Calculated properties

formula & symmetry & system & method & remark & result \\
\hline
intermediate in the aqueous cleavage of the Si-Cl bond of Si(OSiH3)3-Cl (a cluster model of SiO2 with leftover Cl) by HF2⁻ & - & 3 further explicit waters, etchant at 1 mol/L, associative path; at this point: adduct & B3LYP-D4/C-PCM & - & silicon–chlorine separation along the bond to the leaving group 2.391 angstrom; Si-F bond length (entering group) 1.735 angstrom; entering group–reaction centre–leaving group bond angle 179 deg \\
RuAl & Pm-3m & C migration by the interstitial mechanism & PBEsol on rescaled r2SCAN geometries & not checked against measurements & migration barrier for 3D diffusion without ZPE correction 1.71 eV; migration energy E$_m$ for three-dimensional diffusion including r2SCAN ZPE 1.67 eV \\
a single Ru adatom on Ni(111) & - & - & r2SCAN+rVV10 & this method missed its lab check on metal adatoms & adsorption energy relative to the free atom (negative = bound) -4.623 eV \\
Ga$_2$O$_3$ (amorphous) & - & H atom (neighbours Ga at 1.52 Å (which has 4 O); nearest O at 2.39 and 2.53 Å) at an O vacancy holding one H (charge -1; as H on metal; the missing O was bonded to 3 Ga; nearest metals Ga at 1.1 Å, Ga at 1.6 Å, Ga at 2.5 Å, Ga at 3.1 Å and Ga at 3.4 Å) & HSE06 on r2SCAN geometries & such values missed their lab check, which had only other elements; a learned potential made the glass; metals trap two of the electrons, and in HSE06 such forms are almost never as stable as charge +1 & nuclear quadrupole coupling constant C_Q of ²H 0.084 MHz; asymmetry parameter η of the electric field gradient tensor 0.04 \\
β-Ga2O3 (C2/m) with Sb on 8.33% of the Ga sites (3.2×10²¹ cm⁻³) & - & periodic array of neutral dopants, site beside 6 O, at the undoped r2SCAN lattice, site symmetry m & r2SCAN & not checked against measurements & ⟨d$_{NN}$⟩ around Sb 2.216 angstrom; distance from Sb to its closest neighboring atom 2.180 angstrom; d$_{max}$(Sb–NN) 2.244 angstrom; off-centre displacement of antimony 0.20 angstrom; average first-shell distance around the replaced atom in the undoped lattice 1.998 angstrom; average relative change in lattice parameter for an unconstrained cell 1.344 % \\
gas-phase reaction W(NtBu)2(NMe2)2 + SiH4 → W(NtBu)2H(NMe2) + SiH3(NMe2) & - & - & PBE0-D3(BJ) & - & transition-state imaginary wavenumber (magnitude) 204 cm⁻¹; Si-H distance of the breaking bond at the TS 1.676 angstrom; W-N distance of the breaking bond at the TS 2.208 angstrom; W···H separation in the TS structure for the nascent bond 1.903 angstrom; N···Si separation in the TS structure for the nascent bond 1.924 angstrom \\
gas-phase electron-impact dissociative ionization e + VO$_2$ → VO⁺ + O + 2e & - & - & B2GP-PLYP-D3(BJ)//ωB97X-D3(BJ) & not checked against measurements & 0 K thermochemical limit for the reaction 12.97 eV \\
N on O's site in amorphous In-Ga-Zn oxide (In:Ga:Zn = 5:1:6) & - & at an O site originally bonded to Zn at 1.90 Å, Zn at 1.93 Å, In at 2.09 Å, Fermi level at the conduction band minimum, against ½N2 and ½O2 & DD-PBE0 & a learned potential made the glass; not checked against measurements, and a related check on crystals missed; a single hole may be bound too weakly; one site in one model & formation energy at charge 0 4.58 eV \\